| Formula | Case | Method | Remark | Result |
|---|---|---|---|---|
| non-crystalline Ga-Zn oxide of metal composition Ga:Zn = 1:1 | O atom (neighbours Ga at 1.81 Å (which has 4 O), Zn at 1.89 Å (4 O), Ga at 1.90 Å (3 O); 2.96 Å from the defect) at an O vacancy (charge 0; the missing O was bonded to 1 Ga and 2 Zn; nearest metals Ga at 1.5 Å, Zn at 1.8 Å, Zn at 2.1 Å, Ga at 2.8 Å and Ga at 3.3 Å), 1 eV broadening, energy scale calibrated to ZnO's measured peak | LAK with a full core hole on r2SCAN geometries | such values missed their lab check; a learned potential made the glass | onset energy of the oxygen K-edge NEXAFS spectrum at the 0.25 Mb level 532.12 eV; O K-edge XAS intensity-weighted average energy (IWAE, 528–548 eV) 538.80 eV; 1st peak energy in O K-XANES (of 3 peaks) 535.4 eV; O K-edge absorption peak energy (2nd of 3 peaks) 539.2 eV; O K-edge photoabsorption peak location (no. 3 of 3) 546.3 eV |
| InGaZnO4 (amorphous, quench rate = 3 K/ps) | mean spectrum of 8 random O atoms, defect-free, quenched sample 6, 1 eV broadening, energy scale calibrated to ZnO's measured peak | r2SCAN with a full core hole | such values missed their lab check; a learned potential made the glass | onset energy of the oxygen K-edge NEXAFS spectrum at the 0.25 Mb level 532.03 eV; O K-edge XAS intensity-weighted average energy (IWAE, 528–548 eV) 538.48 eV; X-ray energy at which the O K-edge absorption has its only peak 534.9 eV |
| non-crystalline In-Ga oxide of metal composition In:Ga = 1:5 | O atom (neighbours Ga at 1.98 Å (which has 6 O), In at 2.11 Å (5 O), In at 2.12 Å (5 O)), defect-free, quenched sample 7, 1 eV broadening, energy scale calibrated to ZnO's measured peak | LAK with a full core hole on r2SCAN geometries | such values missed their lab check; a learned potential made the glass | onset energy of the oxygen K-edge NEXAFS spectrum at the 0.25 Mb level 531.42 eV; O K-edge XAS intensity-weighted average energy (IWAE, 528–548 eV) 538.40 eV; 1st peak energy in O K-XANES (of 4 peaks) 532.6 eV; O K-edge absorption peak energy (2nd of 4 peaks) 535.8 eV; O K-edge photoabsorption peak location (no. 3 of 4) 540.8 eV; position of the 4th of 4 absorption peaks at the O K edge 544.0 eV |
| a-InGaZnO (In:Ga:Zn = 1:1:2) | O atom (neighbours Ga at 1.82 Å (which has 4 O), Zn at 2.06 Å (4 O), Zn at 2.06 Å (4 O), Zn at 2.07 Å (4 O)), defect-free, quenched sample 7, 1 eV broadening, energy scale calibrated to ZnO's measured peak | r2SCAN with a full core hole | such values missed their lab check; a learned potential made the glass | onset energy of the oxygen K-edge NEXAFS spectrum at the 0.25 Mb level 532.29 eV; O K-edge XAS intensity-weighted average energy (IWAE, 528–548 eV) 538.87 eV; 1st peak energy in O K-XANES (of 3 peaks) 534.8 eV; O K-edge absorption peak energy (2nd of 3 peaks) 539.5 eV; O K-edge photoabsorption peak location (no. 3 of 3) 544.0 eV |
| non-crystalline In-Zn oxide of metal composition In:Zn = 5:1 | O atom (of a hydroxyl; neighbours In at 2.16 Å (which has 6 O), In at 2.25 Å (5 O); H at 0.981 Å; 0.98 Å from the defect) at interstitial H (charge +1; as a hydroxyl; nearest metals In at 2.6 Å, In at 2.6 Å, In at 2.6 Å, In at 2.8 Å and In at 3.4 Å), 1 eV broadening, energy scale calibrated to ZnO's measured peak | r2SCAN with a full core hole | such values missed their lab check; a learned potential made the glass | onset energy of the oxygen K-edge NEXAFS spectrum at the 0.25 Mb level 532.95 eV; O K-edge XAS intensity-weighted average energy (IWAE, 528–548 eV) 539.17 eV; 1st peak energy in O K-XANES (of 3 peaks) 536.1 eV; O K-edge absorption peak energy (2nd of 3 peaks) 538.8 eV; O K-edge photoabsorption peak location (no. 3 of 3) 545.3 eV |
| a-InGaZnO (In:Ga:Zn = 1:4:1) | O atom (neighbours Ga at 1.82 Å (which has 4 O), Zn at 2.00 Å (4 O), In at 2.18 Å (6 O)), defect-free, quenched sample 5, 1 eV broadening, energy scale calibrated to ZnO's measured peak | r2SCAN with a full core hole | such values missed their lab check; a learned potential made the glass | onset energy of the oxygen K-edge NEXAFS spectrum at the 0.25 Mb level 531.95 eV; O K-edge XAS intensity-weighted average energy (IWAE, 528–548 eV) 538.53 eV; 1st peak energy in O K-XANES (of 3 peaks) 534.2 eV; O K-edge absorption peak energy (2nd of 3 peaks) 537.9 eV; O K-edge photoabsorption peak location (no. 3 of 3) 544.9 eV |
| non-crystalline In-Ga oxide of metal composition In:Ga = 1:2 | O atom (neighbours Ga at 1.86 Å (which has 5 O), In at 2.09 Å (5 O), In at 2.10 Å (5 O)), defect-free, quenched sample 3, 1 eV broadening, energy scale calibrated to ZnO's measured peak | r2SCAN with half a core hole | such values missed their lab check; a learned potential made the glass | onset energy of the oxygen K-edge NEXAFS spectrum at the 0.25 Mb level 531.69 eV; O K-edge XAS intensity-weighted average energy (IWAE, 528–548 eV) 538.93 eV; 1st peak energy in O K-XANES (of 4 peaks) 533.2 eV; O K-edge absorption peak energy (2nd of 4 peaks) 535.3 eV; O K-edge photoabsorption peak location (no. 3 of 4) 538.0 eV; position of the 4th of 4 absorption peaks at the O K edge 546.1 eV |
| non-crystalline Ga-Zn oxide of metal composition Ga:Zn = 1:2 | O atom (neighbours Ga at 1.83 Å (which has 4 O), Zn at 1.99 Å (4 O), Zn at 2.12 Å (4 O), Zn at 2.13 Å (5 O)), defect-free, quenched sample 2, 1 eV broadening, energy scale calibrated to ZnO's measured peak | r2SCAN with half a core hole | such values missed their lab check; a learned potential made the glass | onset energy of the oxygen K-edge NEXAFS spectrum at the 0.25 Mb level 532.08 eV; O K-edge XAS intensity-weighted average energy (IWAE, 528–548 eV) 539.03 eV; 1st peak energy in O K-XANES (of 3 peaks) 534.1 eV; O K-edge absorption peak energy (2nd of 3 peaks) 537.6 eV; O K-edge photoabsorption peak location (no. 3 of 3) 542.8 eV |